Simulation summary

Within TM, trigonal GaSiCN (P3m1) is found to have a calculated minimum direct energy gap of 2.983 eV.
Within WC, Ba2Mg2Bi2O (P63/mmc) is found to have a calculated VBM–CBM gap of 0.70 eV.
trigonal Zn2CuAl3 (P-3m1) was studied in DFT-r2SCAN, where its DOS near EF (about ±0.2 eV) equals 0.363 states/eV per atom.
trigonal Hg2SSe (P3m1) was studied in DFT-PBEsol, where its elastic Debye temperature θD equals 152.5 K.